Computed values

Crystal & Symmetry & Case & Theory & Remark & Result \\
\hline
InGaZnO4 & P2/m & Mn on Ga's site, Ga and Zn ordered in rows, charge +2, spin 1, about Cs symmetry, nucleus: In with 6 O at 2.13 to 2.28 Å, 3.61 Å from the atom with the most spin, mean of 2 alike & r2SCAN on HSE06 geometries & the isotropic part lacks core polarization & Fermi contact hyperfine parameter a of ¹¹⁵In 7.00 MHz; ¹¹⁵In dipolar hyperfine coupling T (A∥ = A_iso + 2T) 1.42 MHz \\
gaseous W(NH2)6 & - & - & PBE0-D3(BJ) & - & central-atom-to-ligand W-N distance 1.988 Å; intrinsic atomic orbital charge on the central W 1.75 e; Bader charge of the central W atom 2.88 e \\
a-InZnO (In:Zn = 1:2) & - & Zn atom (bonded to 4 O; 3.34 Å from the defect) at an O vacancy holding one H (charge +1; as H on metal; the missing O was bonded to 1 In and 2 Zn; nearest metals Zn at 1.9 Å, In at 2.0 Å, Zn at 2.0 Å, In at 3.2 Å and Zn at 3.3 Å) & r2SCAN meta-GGA & not checked against measurements; a learned potential made the glass; without the cell's charged background, about 0.2 eV higher per unit of positive charge; with the core hole its sign may differ & Zn 1s binding energy shift without final-state effects, relative to the Zn average in the defect-free film 0.52 eV; ΔEB(Zn 1s, initial state) with respect to the same site in the defect-free cell 0.09 eV \\
an isolated pair of neutral Kr and Ag atoms & - & lowest electronic state found, relative to the separate atoms & scalar-relativistic MP2 & not checked against measurements & interaction energy ΔE_int at 1.8 Å 6.688 eV; interaction energy ΔE_int at 2 Å 3.002 eV; interaction energy ΔE_int at 2.2 Å 1.395 eV; interaction energy ΔE_int at 2.4 Å 0.674 eV; interaction energy ΔE_int at 2.6 Å 0.334 eV; interaction energy ΔE_int at 2.8 Å 0.165 eV \\
doubly H-occupied O vacancy in amorphous indium gallium zinc oxide (In:Ga:Zn = 2:1:1) & - & mean value over the sites & HSE06 (relaxed in HSE06) & a learned potential made the glass; not checked against measurements; a larger cell would probably lower r2SCAN's barrier at some sites & lowest single-step Ea (2 M–H → H2, q = 0) 1.41 eV \\
amorphous In-Ga-Zn-O (In:Ga:Zn = 1:1:4) & - & Zn atom (neighbours O at 1.93, 1.97 and 2.03 Å; nearest metal Zn at 2.89 Å; 1.68 Å from the defect) with the most spin in its sphere at an O vacancy (charge +1; the missing O was bonded to 1 In and 3 Zn; nearest metals Zn at 1.7 Å, Zn at 1.9 Å, In at 2.1 Å, Zn at 2.5 Å and Ga at 3.6 Å) & HSE06 on r2SCAN geometries & a learned potential made the glass; it may ionize in a larger cell; this form is never the stable one in HSE06 & spin-up minus spin-down s-electron count in the atomic PAW sphere 0.056 electrons; α minus β p-electron population in the atom's PAW sphere 0.044 electrons; net spin of d character in the atom's projector augmented-wave sphere 0.010 electrons \\
clean Ir(111) surface & - & surface Ir atom (bonded to 9 Ir, and to C of the adsorbate; 0.1 Å above the adsorbate-free surface's top heavy atom; one of 2 alike) beside the adsorbed product of the step CoCp(CO)2 → Co(C5H5)(CO)* + CO*, at a coverage of 0.98/nm² & PBEsol ΔSCF on r2SCAN+rVV10 geometries & its lab check passed, but had no case like this; the product may have lower forms & Ir 4f7/2 XPS peak position on a Fermi-referenced binding-energy scale calibrated with one measured line 60.43 eV; EB(Ir 4f7/2) − EB(substrate Ir 4f7/2) -0.37 eV \\
the gas-phase reaction Cd(NEtMe)2 → Cd(NHMe)(NEtMe) + C2H4 & - & - & ωB97M-V//PBE0-D3(BJ) & not checked against measurements; a lower saddle may have been missed & ΔH^‡(298 K), single step 253.1 kJ/mol; ΔG‡ (298 K, 1 bar), one step 253 kJ/mol; ΔG‡ (500 K, 1 bar), one step 253 kJ/mol; ΔG‡ (700 K, 1 bar), one step 253 kJ/mol \\
amorphous In-Ga-Zn-O (In:Ga:Zn = 10:1:1) & - & In atom (bonded to 4 O; 3.52 Å from the defect) at an O vacancy (charge 0; the missing O was bonded to 3 In; nearest metals In at 1.8 Å, In at 1.8 Å, In at 3.0 Å, In at 3.2 Å and In at 3.5 Å) & r2SCAN meta-GGA & such values missed their lab check, which had only other elements; a learned potential made the glass & C_Q(¹¹⁵In) 169 MHz; η (EFG) 0.28 \\
bare TiN(100) & - & O atom (bonded to H and O; donating an H bond to N) of intact adsorbed H2O2, coverage 0.86 per nm² & RPBE ΔSCF on r2SCAN+rVV10 geometries & not checked against measurements; at best metastable, as a reacted form is lower & ΔBE(O 1s) vs. O bonded to H and O in H2O2(g), adsorbate-free work function added -6.08 eV \\
reaction Ru(C6H6)(chd)* → Ru(cyclo[CCHCHCHCHCH])(chd)* + H* on Ru(0001) precovered with 3.8 CO per nm² & - & 1.59 nm² cell, chd: 1,3-cyclohexadiene & RPBE//rev-vdW-DF2 & the clean surface's cell may differ in width & difference in gas-referenced transition-state energy between the covered and clean surfaces (covered − clean) 0.13 eV \\
polar Pca2₁ orthorhombic HfO2 & - & film orientation (111), biaxial strain +3%, domain state: single, tensor axes: 1 = long axis, 3 = P direction from the fluorite reference & r2SCAN+rVV10 & not checked against measurements & second-order elastic constant C11 250 GPa; second-order elastic constant C22 382 GPa; second-order elastic constant C33 381 GPa; second-order elastic constant C23 105 GPa; second-order elastic constant C13 53 GPa; second-order elastic constant C12 80 GPa \\
unsupported 6-cation-layer HfO2 (101) slab cleaved from the tetragonal P42/nmc phase & - & Miller indices based on a 3.6 × 3.6 × 5.2 Å unit cell, unpassivated, 1 Mg_Hf + 1 V_O per 45 Å² cell, Mg in the first subsurface cation layer & PBEsol on r2SCAN+rVV10 geometries & the same calculation in r2SCAN+rVV10 missed its lab check; the doped film is only metastable; includes the doped film's leaving its phase with the dopants in the middle & segregation energy from the film's middle (negative if favorable) 0.411 eV per Mg \\
bare Si(100), with buckled dimers (p(2×2)) & - & N atom (in C6H18N3Sn; bonded to 2 C and Sn, and to Si of the surface; one of 2 alike) of reacted Sn(NMe2)4 (split into C6H18N3Sn (on Si) and C2H6N (on Si)), coverage 0.85 per nm² & PBEsol ΔSCF on r2SCAN+rVV10 geometries & its lab check passed, but had no case like this; other products may be lower & N 1s XPS binding energy referred to the vacuum level of the surface before adsorption and calibrated to a single measured peak 404.37 eV \\
zinc monoxide & - & V(Zn)–Si(Zn), most stable geometry for each charge state & HSE06 hybrid DFT & not checked against measurements & defect relaxation volume in charge state +1 at EF = E_VBM 0.5 Å3; relaxation volume for q = +1, EF at the CBM 3.1 Å3; rate of change of the formation energy with equibiaxial tensile strain in (001), charge +1, Fermi level at the top of the valence band -37 meV/%; dE_f/dε for uniaxial stress ∥ [100] (ε > 0 in tension, q = +1, EF = E_VBM, min. over orientations) -35 meV/%; maximum strain derivative of the defect formation energy over orientations, uniaxial tension along [100], charge state +1, Fermi level at the VBM 11 meV/% \\
a-Si3N4 with 4.3 NH2/nm² and 4.3 NH/nm² & - & bis(cyclopentadienyl)dimethylhafnium adsorbed on a full inhibitor layer of butanal (bound by butanal → C4H8O*; 0.9 per nm²), A = 1.16 nm² per cell & transition-state theory on r2SCAN+rVV10 & not checked against measurements; one patch of a glass that a learned potential made; the slab has a lower form; with estimated vibrations & Arrhenius Ea for molecular desorption at 250 °C 0.78 eV; log10 of the pre-exponential factor for molecular desorption in s⁻¹ at 250 °C 17.8; log10 of the first-order rate constant for molecular desorption in s⁻¹ at 150 °C 8.5; log10 of the first-order rate constant for molecular desorption in s⁻¹ at 250 °C 10.3; log10 of the first-order rate constant for molecular desorption in s⁻¹ at 350 °C 11.5 \\